compound & space group & system & method & remark & result \\
\hline
cubic BN (F-43m) doped with Se on 3.12% of the N sites (2.7×10²¹ cm⁻³) & - & periodic charge-neutral doping, pristine r2SCAN lattice constants, SOC not included & r2SCAN & not checked against measurements & band velocity relative to the undoped band's (corrected for the array's band folding, at the Fermi surface) 0.98; spectral weight kept by the unfolded band (at the Fermi surface) 85 %; share of the band on Se (at the Fermi surface) 6.2 %; share of the band on the replaced atom before doping (at the Fermi surface) 1.2 % \\
intermediate of the gas-phase silylation Cu(dmap)2 + SiHCl3 → Cu(SiCl3)(dmap) + Hdmap & - & doublet, whose only reacting bonds are the old Cu-O and the new H-O; Hdmap: 1-dimethylamino-2-propanol, dmap: 1-dimethylamino-2-propoxide & ωB97X-D3(BJ) & - & H-O distance (bond that the reaction forms) 1.02 Å; H-O Mayer bond order (bond that the reaction forms) 0.76 \\
monoclinic HfO$_2$ & P2$_1$/c, monoclinic & Cu$_\text{i}$–N$_\text{O}$ complex, charge -1, spin 1/2, on the O site with 4 Hf at a mean 2.20 Å, about C1 symmetry, nucleus: Hf with 7 O at 2.09 to 2.24 Å and 1 Cu at 2.72 Å, 2.72 Å from the atom with the most spin & r²SCAN on HSE06 geometries & this charge is never the stable one & net spin on the atom (in its Voronoi cell) 0.096 electrons \\
cubic SrTiO$_3$ (Pm-3m) doped with F on 4.17% of the O sites (2.1×10²¹ cm⁻³) & - & periodic charge-neutral doping, pristine r2SCAN lattice constants, SOC not included & HSE06 on r²SCAN geometries & not checked against measurements; forms that distort the whole host were lower & Fermi level above the conduction band edge 0.244 eV \\
monoclinic ZrO$_2$ & P2$_1$/c, monoclinic & N$_\text{O}$–Hf$_\text{Zr}$ complex, charge -1, on the O site with 4 Zr at 2.15 to 2.27 Å, atom: Hf with 6 O at 2.07 to 2.27 Å and 1 N at 2.18 Å, part of the defect & r²SCAN ΔSCF & such values missed their lab check, which had only other elements; the frozen core may make Hf's shifts 10 to 20% too large & core-level Hf 4f binding-energy shift (relative to Hf on Zr's site at charge 0) -0.44 eV; initial-state part of the Hf 4f shift (relative to Hf on Zr's site at charge 0) -0.35 eV; final-state (screening) part of the Hf 4f shift (relative to Hf on Zr's site at charge 0) -0.09 eV \\
anatase TiO2 & I41/amd & Al on Ti's site, net spin 1 μB at charge 0 and 0 μB at charge -1 & HISS & the same atoms are lower as another defect & mass-weighted displacement ΔQ between the charge states (0/-1) 2.33 amu^½ Å; largest displacement of an atom between the charge states (0/-1) 0.22 Å \\
the gas-phase oxidative addition Ru(cymene) + HF → RuH(cymene)F & - & cymene: p-cymene & ωB97X-D3(BJ) & - & F-H distance (broken bond, in the product) 2.50 Å; F-H Mayer bond order (broken bond, in the product) 0.00; Ru-F distance (new bond in the product) 1.93 Å; Ru-F Mayer bond order (new bond in the product) 0.64; Ru-H distance (new bond in the product) 1.60 Å; Ru-H Mayer bond order (new bond in the product) 0.94 \\
reaction SiH2I2* → SiH2I* + I* on Si-terminated IrSi(011) (axes b < a < c) precovered with 4.4 PF3 per nm² & - & supercell area of 1.57 nm² & r²SCAN+rVV10//rev-vdW-DF2 & the same calculation in rev-vdW-DF2 missed its lab check on clean surfaces' barriers; an adsorbed state may be short-lived & reverse activation barrier from the separately adsorbed products 1.65 eV \\
polar tetragonal (P4mm) PbTiO$_3$(001) slab between the (001) faces of two short-circuited platinum electrodes & - & 17 cation planes (PbO termination), fcc Pt in-plane strained to match the film, abrupt single-domain, top-side terminal cations entirely replaced by Ba, P down with the top interface on its tail side & RPBE on r²SCAN+rVV10 geometries & not checked against measurements & out-of-plane electric field in the film (negative if it opposes the polarization) -1.7 MV/cm \\
(101) surface of α-cristobalite SiO$_2$ with 4.9 Q³ silanols/nm² & - & band of the wag of CH2 bonded to two C (mixed with the C-C stretch of CH2 bonded to two C; C-C stretch of CH bonded to two C and Ir; the lower in wavenumber of 2 such; one mode per cell) at the reacting site after the step O-H* + Ir(MeCp)(chd) → O-Ir(chd)* + MeCpH (chd = 1,3-cyclohexadiene), 1.6 nm² surface cell & PBEsol & not checked against measurements; the product may have lower forms & infrared intensity (per cell, field normal to the surface) 0.5 km/mol \\
a-InZnO (In:Zn = 1:5) & - & O atom (neighbours Zn at 1.96 Å (which has 4 O), Zn at 1.97 Å (4 O), Zn at 2.08 Å (4 O), Zn at 2.18 Å (3 O); 2.72 Å from the defect) at an O vacancy (charge 0; the missing O was bonded to 4 Zn; nearest metals Zn at 1.4 Å, Zn at 1.7 Å, Zn at 2.1 Å, Zn at 2.5 Å and Zn at 3.6 Å), broadening = 1 eV, energy calibrated to expt. ZnO peak & r²SCAN with a full core hole & not checked against measurements; a learned potential made the glass & peak cross-section of the O K-edge absorption (1st of 2 peaks) 1.21 Mb; peak cross-section of the O K-edge absorption (2nd of 2 peaks) 0.52 Mb \\
amorphous InGaZnO4 (cooled at 3 K/ps) & - & O atom (bonded to 1 In, 1 Ga and 2 Zn; 3.78 Å from the defect) at an O vacancy (charge +2; the missing O was bonded to 1 In and 1 Ga; nearest metals In at 2.3 Å, Zn at 2.9 Å, Ga at 3.1 Å, In at 3.2 Å and In at 3.3 Å) & HSE06 on r²SCAN geometries & such values missed their lab check; a learned potential made the glass; includes a lasting rearrangement of the glass & quadrupole coupling C_Q of ¹⁷O 1.98 MHz \\
a-InGaZnO (In:Ga:Zn = 1:2:1) & - & O atom (bonded to 1 Ga and 2 Zn at 1.84 to 1.92 Å), undefected host, quenched structure no. 8 & LAK on r²SCAN geometries & such values missed their lab check; a learned potential made the glass & quadrupole coupling C_Q of ¹⁷O 4.38 MHz \\
a-GaZnO (Ga:Zn = 1:2) & - & 10 O atoms (those within 4 Å of the defect) at an O vacancy holding one H (charge +1; as H on metal; the missing O was bonded to 3 Ga; nearest metals Ga at 1.8 Å, Ga at 1.9 Å, Ga at 2.5 Å, Zn at 3.4 Å and Zn at 3.6 Å) & r2SCAN & not checked against measurements; a learned potential made the glass; includes a lasting rearrangement of the glass; without the cell's charged background, about 0.2 eV higher per unit of positive charge & mean initial-state O 1s binding-energy shift (relative to the same atoms without the defect) 0.03 eV \\
Ge(110):H (1 H per top Ge) & - & etch step (*Ge)(*GeH)2Ge(OCH3) + HF(g) → (*Ge)(*GeH)GeF(OCH3) + *GeH2 (HF breaking the Ge-Ge chain bond), cell area 1.36 nm² & HSE06-D3(BJ)//r²SCAN+rVV10 & its k-points omit Γ, so the gap may be too wide & calculated gap of the thin slab with its surface states (before the step) 2.48 eV; highest occupied level of the slab (before the step, relative to vacuum) -5.02 eV; lowest unoccupied level of the slab (before the step, relative to vacuum) -2.54 eV; calculated gap of the thin slab with its surface states (at the transition state) 2.08 eV; calculated gap of the thin slab with its surface states (with the products adsorbed) 2.41 eV \\
Ta at the coincidence interface of Ir(111) with bcc Ta(110) & - & most stable site, one solute atom per 0.77 nm², matched at 6:5 surface cells, rotated by 19.5°, Ta strained by 0.8% and -1.3% & r2SCAN & an idealized interface, with no sites tried inside the Ta & shortest Ta-Ir distance from the solute 2.68 Å; Bader charge of the Ta solute 1.76 e; Voronoi volume of the Ta solute 14.5 Å³ \\
Nb substituting for Rh at the Σ3 (112)[1-10] symmetric tilt grain boundary in CsCl-type RhAl & - & one solute atom per 0.87 nm² & RPBE & not checked against measurements & Rice-Wang change in the work of separation per solute atom (negative if embrittling) (solute left where the cleavage finds it) 0.63 eV \\
the aqueous cleavage of the Si-N bond of Si(NH2)3-NH2 (a cluster model of silicon nitride) by H3PO4 & - & 6 further explicit waters, etchant at 1 mol/L, associative path & ωB97M-V/SMD//B3LYP-D4 & this method missed its lab check; ωB97M-V's Si-N barriers are far below those from measured etch rates & Gibbs energy barrier at 25 °C (largest rise from the reactants or any minimum reached first) 40.7 kJ/mol; log10 of the Eyring rate per bond in s⁻¹ (25 °C, 1 mol/L of etchant) 5.7 \\
hexagonal Ti$_3$SiC$_2$ & P6$_3$/mmc, hexagonal & diffusion of interstitial O, O on the C site with that atom kicked out in the ground state, at the highest saddle point for 3D diffusion, where O has 1 C and 4 Ti neighbors & r2SCAN & - & vibrational energy ħω of O in the fixed host (lower of two modes across the path) 78 meV; vibrational energy ħω of O in the fixed host (higher of two modes across the path) 86 meV \\
bare Pd(111) & - & ordered monolayer of the phosphonic acid C6H7O3P (R-PO(OH)2 → RPO3H* + ½ H2, R = phenyl), 5.09 molecules per nm², 2 per cell & rev-vdW-DF2 & this kind of calculation missed its lab check; r2SCAN+rVV10's magnetism here may be an artefact; without spin, though the layer may be magnetic & monolayer thickness (from the uncoated surface's top atom to the molecules', not counting H) 7.3 Å \\
gaseous Al(SiCl3)Cl2 & - & name: dichloro(trichlorosilyl)aluminium & binary-encounter-Bethe (BEB) theory on G0W0 levels//ωB97X-D3(BJ) & not checked against measurements & total electron-impact ionization cross section at 100 eV 20.9 Å²; total electron-impact ionization cross section at 200 eV 15.9 Å²; total electron-impact ionization cross section at 500 eV 8.97 Å²; total electron-impact ionization cross section at 1000 eV 5.35 Å² \\
4H-SiC & - & F$_\text{i}$–Ti$_\text{Si}$ complex, lowest-energy configuration for each charge state & r2SCAN & not checked against measurements & relaxation volume (charge -1, Fermi level at the valence band top) 14.2 Å³; relaxation volume (charge -1, Fermi level at the conduction band bottom) 13.8 Å³; slope of the formation energy with tensile biaxial strain in the (001) plane (charge -1, Fermi level at the valence band top) -338 meV/%; slope of the formation energy with tensile strain under uniaxial stress along [100] (charge -1, Fermi level at the valence band top, minimum over orientations) -139 meV/%; slope of the formation energy with tensile strain under uniaxial stress along [100] (charge -1, Fermi level at the valence band top, maximum over orientations) -128 meV/% \\
elementary step Ni(CH$_2$CHCH$_2$)$_2$* → Ni(CH$_2$CHCH$_2$)(CH$_2$CCH$_2$)* + H* on the Si termination of NiSi$_2$(111) at 7.8 nm⁻² Cl precoverage & - & supercell area of 1.15 nm² & rev-vdW-DF2 & this method missed its lab check on clean surfaces' barriers; it may split as it lands; the surface itself rearranges; the layer rearranges into a higher form than its reference, and a lower one may exist & activation barrier from the adsorbed reactant 2.49 eV \\
Cu & Fm-3m & solute Pt on the (100) surface, unreconstructed, with the step along [011], on the vicinal (9 -1 1) surface with terraces 11.4 Å wide, one Pt per 7.6 Å of step, with Pt attached to the step as an adatom & PBEsol & converged only to about 0.04 eV & change in the work function from the clean surface's 0.13 eV \\
one Cr atom on free-standing monolayer 1H-MoS2 with one S vacancy in the upper face, at 4% biaxial tension & - & - & RPBE on r²SCAN+rVV10 geometries & not checked against measurements; the top is a crossing of two electronic states; assumes that the spin changes freely & barrier to pass through the sheet from where it lands (from above) 2.62 eV; barrier to pass through the sheet from where it lands (from below) 1.69 eV \\
gas-phase silylation Cu(iPr-amd) + SiH2Cl2 → Cu(SiHCl2) + HiPr-amd & - & HiPr-amd: N,N'-diisopropylacetamidine, iPr-amd: N,N'-diisopropylacetamidinate & r²SCAN-D4//ωB97X-D3(BJ) & not checked against measurements & reaction enthalpy at 298 K -15.3 kJ/mol \\
bond scission of adsorbed BBr$_3$ that gives BBr$_2$* and Br* on tungsten (110) & - & - & harmonic transition-state theory on rev-vdW-DF2 & this method missed its lab check on barriers; the saddle is mainly another motion than the bond's breaking & log10 of the backward rate constant in s⁻¹ (300 °C, per site at unit coverages) -15.2 \\
β-Si$_3$N$_4$(0001) with 6.0 NH$_2$/nm² and 6.0 NH/nm² & - & band of the bend of CH bonded to two C and Ru (the 4th highest in wavenumber of 4 such; 5 modes per cell) at the reacting site after the step N-H* + RuCp2 → N-Ru(C5H5)* + CpH, 1.5 nm² surface cell & rev-vdW-DF2 & not checked against measurements; the product may have lower forms & infrared intensity (per cell, field normal to the surface) 32 km/mol \\
monoclinic Al$_7$GaN$_8$ & Cm, monoclinic & Li$_\text{Al}$, ordered alloy, Wyckoff position 2a, coordinated by 4 N at an average distance of 1.90 Å, chemical potentials referenced to the elemental phases & r²SCAN with HSE06 band edges & a lower state may be missing; not checked against measurements & formation energy with Fermi level in mid gap 4.11 eV; most stable charge with Fermi level in mid gap -2 e \\
amorphous In-Ga-Zn oxide (In:Ga:Zn = 2:1:3) & - & O atom (bonded to 1 In, 1 Ga and 2 Zn; 3.45 Å from the defect) at an O vacancy (charge +2; the missing O was bonded to 2 In and 1 Zn; nearest metals Zn at 2.3 Å, In at 2.3 Å, In at 2.8 Å, In at 3.1 Å and In at 3.2 Å) & HSE06 on r²SCAN geometries & such values missed their lab check; a learned potential made the glass & quadrupole coupling C_Q of ¹⁷O 2.01 MHz \\
hydrogen interstitial close to the amorphous Al$_2$O$_3$/amorphous SiO$_2$ interface & - & 4.7 Å from interface 1 in a-SiO$_2$, bonded to 1 O for q = +1 and to 1 Si for q = -1 & r2SCAN & one site in one model; a metastable level in HSE06; the H stays a proton, with its electrons on the stack's own atoms; not converged with the cell's size; the same calculation in HSE06 missed its lab check & transition level above valence band of amorphous Al2O3 (0/-1) 2.63 eV \\
cubic Mo & Im$\bar{3}$m, cubic & unsupported (111) film with a thickness of 1.18 nm, made, slab of 13 atomic layers, ordered F adlayer (5.8 atoms/nm²) on the top surface, 300 K, transport along [10$\bar{1}$] & RPBE on rescaled r²SCAN geometries & not checked against measurements & ballistic conductance per width (Fermi level shifted by -0.2 eV) 6.63 G₀/nm; ballistic conductance per width (Fermi level shifted by -0.1 eV) 6.86 G₀/nm; ballistic conductance per width (Fermi level shifted by +0.1 eV) 6.21 G₀/nm; ballistic conductance per width (Fermi level shifted by +0.2 eV) 4.84 G₀/nm \\